DFT results

According to PBEsol on HSE06 geometries, the point defect Co<sub>i</sub> in α-GaN (charge +1, spin 1, about C3v symmetry, nucleus: Ga with 4 N at 1.86 to 2.06 Å and 1 Co at 2.26 Å, 2.26 Å from the atom with the most spin, mean of 3 alike) has a ⁶⁹Ga quadrupole coupling constant of -48.1 MHz and a Voronoi spin population of the atom of -0.005 electrons.